First-principles data

alpha-Al2O3, arsenic-on-oxygen substitution, defect charge -1, conc. 1E20 cm-3, w/o free-carrier scattering, directional avg. by r²SCAN + T-matrix and Boltzmann transport (remark: this method missed its lab check on dopants that give free carriers) → LTC at 300 K with the defect modelled solely by its mass difference ΔM 32.9 W m⁻¹ K⁻¹
a-InGaZnO (In:Ga:Zn = 1:1:2), O atom (bonded to 1 In and 2 Ga at 1.84 to 2.15 Å), quenched structure 6, no defects by r2SCAN (remark: such values missed their lab check; a learned potential made the glass) → ¹⁷O quadrupole coupling constant (C_Q) -4.07 MHz, EFG asymmetry parameter η 0.51